First-principles data

surface reaction CH3C(C)C(C)CH3_ads → CH3C(C)C(C)CH2_ads + H_ads on single-crystal Ru(10-11) | RPBE//rev-vdW-DF2 (remark: not checked against measurements) | reaction energy for separately adsorbed reactants and products 0.35 eV
underdense amorphous InGaZnO4 of density 4.75 g/cm³, Ga atom (bonded to 4 O; 4.00 Å from the defect) at an O vacancy holding one H (charge +1; as H on metal; the missing O was bonded to 3 In; nearest metals In at 2.0 Å, In at 2.2 Å, In at 2.3 Å, Ga at 3.2 Å and Zn at 3.6 Å) | r²SCAN (remark: not checked against measurements; a learned potential made the glass; without the cell's charged background, about 0.2 eV higher per unit of positive charge; with the core hole its sign may differ) | initial-state Ga 1s core-level binding energy shift relative to the Ga average in the defect-free film 0.20 eV | initial-state contribution to the Ga 1s binding energy shift, referenced to the same atom with no defect present 0.08 eV
elementary step MoO2(CH3)Cl* + H* → MoO2Cl* + CH4* on Mo(111) | harmonic transition-state theory on r²SCAN+rVV10//rev-vdW-DF2 (remark: the same calculation in rev-vdW-DF2 missed its lab check on barriers) | log₁₀(k_1/s⁻¹), forward step, per site with θ = 1 for each adsorbed reactant, T = 200 °C 2.5 | log₁₀(k_1/s⁻¹), forward step, per site with θ = 1 for each adsorbed reactant, T = 300 °C 4.5 | log₁₀(k_1/s⁻¹), forward step, per site with θ = 1 for each adsorbed reactant, T = 400 °C 5.9 | log10 of the backward rate constant in site⁻¹ s⁻¹ at 300 °C and unit coverages 4.3
rock-salt MgO, H_i-H_i pair, charge -1, spin 1/2, about D2h symmetry, nucleus: Mg with 2 H at 1.76 Å and 4 O at 2.03 to 2.14 Å, 1.76 Å from the atom with the most spin, mean of 2 alike | PBEsol on HSE06 geometries (remark: this charge is never the stable one; the isotropic part lacks core polarization) | A_iso(²⁵Mg) 4.53 MHz | magnesium-25 anisotropic HFCC b defined by A∥ = a_iso + 2b -0.55 MHz